Simulation summary

With r²SCAN+rVV10, we obtain for P31c Si3N4(10-10) on a Fm-3m PbSe(111) substrate a work of separation (WoS) of 1.72 J/m², a shortest distance across the interface of 2.20 Å and an interface dipole potential of 0.96 eV.
With r²SCAN+rVV10, we obtain for Pa-3 PdSb2(100) on a P42/mnm MgF2(100) substrate (remark: this method failed a lab check: work of separation) a work of separation (WoS) of 0.27 J/m².